{"formula": "H/Si(100)-(2×1) at 1 ML coverage (one H on each dimerized Si)", "case": "band of the symmetric B-H stretch of BH2 bonded to B (one mode per cell) at the reacting site after the step Si-H* + B2H6 → Si-B2H5* + H2, in-plane cell area of 1.2 nm²", "xc": "r²SCAN+rVV10", "remark": "the product may have lower forms", "mean length of the stretching bonds [Å]": 1.190, "Cartesian force constant between the bond's two atoms (along the bond) [eV/Å²]": 22.1}
{"formula": "wurtzite GaN co-doped with Sr (4.17% of cation sites) and Ge (4.17% of cation sites)", "case": "fully relaxed, single Ga44Sr2Ge2N48 SQS, single domain", "xc": "DFT-LDA", "remark": "the same calculation in r2SCAN+rVV10 missed its lab check", "piezoelectric constant d33 [pm/V]": 3.0, "piezoelectric constant d31 [pm/V]": -1.6, "piezoelectric constant d15 [pm/V]": -3.9, "piezoelectric constant d33,f of a clamped film (along c) [pm/V]": 2.15}
{"formula": "amorphous W39Si23N38 with one added B atom", "case": "seeded in the largest open-volume sites and relaxed, site-averaged", "xc": "RPBE on r²SCAN geometries", "remark": "not checked against measurements; a learned potential made the glass", "solution energy (against bulk B) [eV]": -0.04}
{"formula": "Hf(OH)3-OSi(OH)3 (cluster model of hafnium silicate) undergoing acid hydrolysis of its Hf-O bond by H3O⁺ in water", "case": "microsolvated by 3 additional H2O, c(etchant) = 1 mol/L, bond hydrolysis", "xc": "ωB97M-V/SMD//B3LYP-D4", "remark": "this method missed its lab check; the metal has fewer neighbors than in many solids, so may react far more easily than its film; the metal may hold too few waters; ωB97M-V's barriers on metals are below measured ones; forms with a further bridge, which can be much lower, were left out", "gas-phase electronic part of the Gibbs energy barrier at 25 °C [kJ/mol]": 52.6, "continuum solvation part of the Gibbs energy barrier at 25 °C [kJ/mol]": -9.0, "zero-point part of the Gibbs energy barrier at 25 °C [kJ/mol]": 3.7, "thermal enthalpy part of the Gibbs energy barrier at 25 °C [kJ/mol]": -5.1, "entropic (-TΔS) part of the Gibbs energy barrier at 25 °C [kJ/mol]": 11.7}
{"formula": "anatase TiO2", "case": "complex of a N-on-O substitution and an Y-on-Ti substitution, charge-state-specific ground-state geometry", "xc": "r2SCAN meta-GGA", "remark": "not checked against measurements", "relaxation volume (charge +1, Fermi level at the valence band top) [Å³]": 21.6, "relaxation volume (charge +1, Fermi level at the conduction band bottom) [Å³]": 21.0}
{"formula": "alpha-Al2O3", "case": "complex of a Hf-on-Al substitution and an Al vacancy, charge +2, spin 2, about C1 symmetry, nucleus: O with 3 Al at 1.88 to 1.97 Å, with the most spin", "xc": "DD-PBE0 on HSE06 geometries", "remark": "the ground state is unsure", "isotropic ¹⁷O hyperfine coupling a [MHz]": -14.9, "axial ¹⁷O hyperfine coupling b (A∥ = a + 2b) [MHz]": -32.0, "quadrupole coupling eQVzz/h of ¹⁷O [MHz]": -14.1, "net spin on the atom (in its Voronoi cell) [electrons]": 0.847}
{"formula": "cubic Y2O3", "sg": "Ia-3", "case": "complex of a Si-on-Y substitution and a Zr-on-Y substitution, charge +1, spin 1/2, on the Y site with 6 O at a mean 2.28 Å and the Y site with 6 O at a mean 2.28 Å, about C1 symmetry, nucleus: Y with 6 O at 2.21 to 2.66 Å, 3.98 Å from the atom with the most spin", "xc": "HSE06 hybrid DFT", "remark": "hardly checked against measurements for such a metal; this charge is never the stable one; the isotropic part lacks core polarization", "isotropic ⁸⁹Y hyperfine coupling a [MHz]": -33.2, "axial ⁸⁹Y hyperfine coupling b (A∥ = a + 2b) [MHz]": -3.08}
{"formula": "LaF3 surface with (0001) orientation", "case": "ligand transfer F* + AlCl(CH3)2 → Cl* + AlF(CH3)2, which hands Cl to a top La atom (originally bonded to 9 F; already with 1 Cl in place of as many F), surface area of 1.33 nm² per cell", "xc": "HSE06-D3(BJ)//r²SCAN+rVV10", "remark": "r2SCAN+rVV10 missed its lab check on barriers; a higher saddle may lie on the way; a lower path may exist; a more strongly bound state lies off this path; other bonds change too; the ligand ends on another atom; the products lie above the transition state; the saddle covers only part of the step; the saddle may be that of another motion", "overall barrier (largest rise from any state to a later one, desorption included) [eV]": 1.53}
{"formula": "CoSi", "sg": "P2_13", "case": "O atoms randomly occupying interstitial sites, 3.1 for every 100 sites of the host lattice, starting from ferromagnetic order", "xc": "r²SCAN on PBEsol geometries", "remark": "this functional tends to overestimate metals' moments", "density of states at the Fermi level [states/(eV atom)]": 0.21}
{"formula": "(101) surface of α-cristobalite SiO2 with 4.9 Q³ silanols/nm²", "case": "gain peak (mostly the O-C stretch of CH2 bonded to C and O) in the infrared difference spectrum (after less before, reacting groups only, field normal to the surface, 20 cm-1 line width) of the step O-H* + SiMe3(OEt) → O-SiMe2(OEt)* + CH4, in-plane cell area of 1.6 nm²", "xc": "r²SCAN+rVV10", "remark": "such values missed their lab check in r2SCAN+rVV10; the product may have lower forms", "harmonic wavenumber [cm-1]": 1052}
{"formula": "ZnO", "case": "complex of a Li-on-Zn substitution and a Si-on-Zn substitution, charge-state-specific ground-state geometry", "xc": "r2SCAN meta-GGA", "remark": "not checked against measurements", "relaxation volume (charge +1, Fermi level at the valence band top) [Å³]": -4.3, "relaxation volume (charge +1, Fermi level at the conduction band bottom) [Å³]": -2.7, "slope of the formation energy with tensile biaxial strain in the (001) plane (charge +1, Fermi level at the valence band top) [meV/%]": 24, "slope of the formation energy with tensile strain under uniaxial stress along [100] (charge +1, Fermi level at the valence band top, minimum over orientations) [meV/%]": 4, "slope of the formation energy with tensile strain under uniaxial stress along [100] (charge +1, Fermi level at the valence band top, maximum over orientations) [meV/%]": 10}
{"formula": "reaction Ni(iPr-dad)2* → Ni(CH3CH(CH3)NCHCHNC(CH3)CH3)(iPr-dad)* + H* on Ni/Si-terminated NiSi(111) precovered with 3.9 I per nm²", "case": "1.54 nm² cell, iPr-dad: 1,4-diisopropyl-1,4-diazabutadiene", "xc": "RPBE//rev-vdW-DF2", "remark": "the reactant is unbound in this method, so this means little", "activation barrier from the adsorbed reactant [eV]": 1.76}
{"formula": "a single Hf adatom on bare θ-TaN(0001), ending in Ta", "xc": "r²SCAN+rVV10", "remark": "this method missed its lab check on barriers; the slab's magnetism may be an artefact", "hopping diffusion barrier in the easiest direction [eV]": 0.283}
{"formula": "[CoBr2(H2O)4] in water", "case": "six-coordinate octahedral, total spin 3/2", "xc": "ωB97M-V/SMD//B3LYP-D4 with no outer waters", "HOMO energy [eV]": -9.013, "LUMO energy (may be a diffuse state) [eV]": 0.489, "continuum solvation energy [kJ/mol]": -133.0, "dipole moment [D]": 3.60}
{"formula": "Sn(NMe2)4 adsorbed on Ge(100)-(2×1), with one H on each dimer atom", "case": "coverage 0.78 per nm², reacted: SnC8H25N4 (with H from the surface, on Ge)", "xc": "RPBE-D3//r²SCAN+rVV10", "remark": "not checked against measurements; other products may be lower", "reactive adsorption energy from the gas (negative if exothermic) [eV]": -1.46}
{"formula": "SiGe (space group F-43m) doped with 3.7×10²⁰ cm⁻³ Be occupying 1.56% of the Si sublattice", "case": "ordered alloy, periodic dopants in charge state q = 0, undoped lattice parameters from r2SCAN, w/o SOC", "xc": "LAK on r²SCAN geometries", "remark": "the same calculation in HSE06 missed its lab check", "calculated change in the band gap on doping (between the host-like band edges) [eV]": -0.080}